Computed values

| Compound | System | Method | Remark | Result |
|---|---|---|---|---|
| hydroxylated monoclinic ZrO2 (-111) facet with 4.5 μ-OH groups per nm² | O atom (in CH3O3S; bonded to S; accepting an H bond from O) of reacted MeSO3H (split into CH3O3S (on Zr) and H (on O)), surface coverage 0.75 nm⁻² | HSE06 ΔSCF on r2SCAN+rVV10 geometries | not checked against measurements; other products may be lower | O 1s binding energy minus that of O bonded to S in gaseous CH3SO3H -1.39 eV |
| amorphous InGaZnO4 of low density (5.53 g/cm³) | Zn atom (bonded to 4 O; 3.32 Å from the defect) at an O vacancy holding one H (charge +1; as H on metal; the missing O was bonded to 1 Ga and 2 Zn; nearest metals Zn at 2.1 Å, Ga at 2.2 Å, Zn at 2.5 Å, Zn at 3.3 Å and Ga at 3.8 Å) | r2SCAN | not checked against measurements; a learned potential made the glass; includes a lasting rearrangement of the glass; without the cell's charged background, about 0.2 eV higher per unit of positive charge; with the core hole its sign may differ | Zn 1s BE shift (initial state only) vs. mean Zn BE of the defect-free film -0.36 eV; ΔEB(Zn 1s, initial state) with respect to the same site in the defect-free cell 0.04 eV |